DFT results

Ti2Hf3C3N2 (No. 160) by r2SCAN+SOC => D(E) averaged from about 0.4 eV below to about 0.4 eV above EF 0.242 states/eV per atom
Ti3Ru2 intermetallic (No. 123) by SevenNet-l3i5 (machine-learned potential) => atomic volume 15 Å³ per atom
LaScNi4 intermetallic (No. 216), Hf substituting for Sc (HfSc), 1 of 4 replaced by PBEsol => D(E) averaged from about 0.4 eV below to about 0.4 eV above EF 0.698 states/eV per atom
In5Al2P7 (P1), Si substituting for In (site 2 of 5), 1 in 10 by PBEsol (remark: doubtful) => ΔE_sub 0.9 eV
ordered Mg0.4Zn0.6S0.6Te0.4 (No. 160) by HSE06 => computed widest gap in the density of states around EF 1.559 eV, computed energy separation between the highest filled and lowest empty states 1.559 eV
titanium lead oxide (Ti6Pb2O) (No. 164) by MACE-MPA-0 (machine-learned potential) => elastic stiffness constant C44 45.81 GPa, Hill-averaged Poisson ratio 0.335, polycrystalline longitudinal sound velocity 4.804 km/s, transverse acoustic velocity vT in polycrystalline form 2.395 km/s, Debye temperature from elastic constants 313.0 K
palladium platinum copper oxide (PdPtCu2O4) (No. 10) by optPBE-vdW => D(E) averaged from about 0.4 eV below to about 0.4 eV above EF 0.779 states/eV per atom
HfGeO4 (No. 125), Sc substituting for Hf (ScHf), 1 of 8 replaced by PBEsol => ΔE_sub 2.5 eV